DFT results

SrHOBr (space group P63mc) by PBEsol+D3 → hole effective mass (harmonic mean over directions) 1.281 m₀
CuCdGe2As4 (space group I-4) by DFT (PBEsol) → atomic volume 23.0 Å^3/atom
RbMgAgTe2 (space group Cmme) by hybrid DFT (HSE06) → calculated band-gap energy 2.93 eV
AlMo (space group C2/m) by DFT (r2SCAN) → ΔH_f -0.17 eV per atom
V3NbNi2 (space group P4/mmm) by SevenNet-l3i5 (machine-learned potential) → wavenumber of the lowest-lying optical phonon at the Brillouin zone centre (negative if imaginary) -101.2 cm^-1
Sr2PdH4 (space group I4/mmm) by SevenNet-l3i5+D3(BJ) (machine-learned potential) → elastic stiffness coefficient c44 18.17 GPa, Poisson's ratio (Voigt–Reuss–Hill average) 0.270, longitudinal sound speed in the polycrystalline material 3.542 km/s, aggregate shear-wave velocity V_S 1.988 km/s, Debye temperature from elastic wave velocities 271.3 K
Cu4Al (space group R-3m), +3.6% shear strain between [0001] and [11-20] by WC → N(E) within ~0.2 eV of E_F 0.316 states/eV per atom, strain-induced change in total energy 2.551 meV atom⁻¹, shearing stress 1.956 GPa
Sc2TaNbO8 (space group Pnc2) by DFT (PBEsol) → electron band mass 1.64 m₀